Computed values

r²SCAN run on GdH2 [Fm-3m], interstitial S finished: binding energy of one added S atom = 1.41 eV, volume that one added S atom takes up = 17.6 Å³, change of the cell's net moment with one S atom added = 0.00 μB